Calculated properties

We ran HSE06 hybrid DFT on Mn6CN2 (P-31m, trigonal) (remark: doubtful) and found that its atomic volume is 13.2 Å³/atom.
We ran SevenNet-l3i5+D3(BJ) (machine-learned potential) on YTaN2O (P4mm, tetragonal) (remark: without LO-TO splitting) and found that its ω_max(Γ) is 695 cm⁻¹.